formula & system & method & remark & result \\
\hline
Ga vacancy near the interface between SiO₂ and GaN(11̄00) & 1.5 Å into the GaN from interface 2, at a site bonded to 4 N & HSE & one site in one model; the defect moves or rebonds away from this site; this method missed its lab check; includes rebonding & vertical level above valence band of GaN (charge +1 to 0) 3.36 eV; relaxation energy after the vertical transition (charge +1 to 0) 2.46 eV; vertical level above valence band of GaN (charge 0 to +1) -0.06 eV; relaxation energy after the vertical transition (charge 0 to +1) 0.95 eV; mass-weighted displacement ΔQ between the charge states (+1/0) 11.8 amu^½ Å \\
V_Ga near the interface of pseudomorphic Al₀.₂₅Ga₀.₇₅N on GaN(0001) & 3.6 Å into the GaN from interface 1, the Ga face, (0001), of GaN against Al0.25Ga0.75N, at a site bonded to 4 N & HSE & one site in one model; a metastable level; the defect moves or rebonds away from this site; this method missed its lab check; includes rebonding & vertical level above valence band of GaN (charge +3 to +2) 2.08 eV; relaxation energy after the vertical transition (charge +3 to +2) 1.15 eV; vertical level above valence band of GaN (charge +2 to +3) -0.22 eV; relaxation energy after the vertical transition (charge +2 to +3) 1.15 eV; mass-weighted displacement ΔQ between the charge states (+3/+2) 14.3 amu^½ Å \\
V_Ga near the interface of pseudomorphic Al₀.₅Ga₀.₅N on GaN(0001) & 6.2 Å into the GaN from interface 1, the Ga face, (0001), of GaN against Al0.5Ga0.5N, at a site bonded to 4 N & HSE & one site in one model; this method missed its lab check & vertical level above valence band of GaN (charge -2 to -3) 2.92 eV; relaxation energy after the vertical transition (charge -2 to -3) 0.69 eV; vertical level above valence band of GaN (charge -3 to -2) 1.69 eV; relaxation energy after the vertical transition (charge -3 to -2) 0.53 eV; mass-weighted displacement ΔQ between the charge states (-2/-3) 1.8 amu^½ Å \\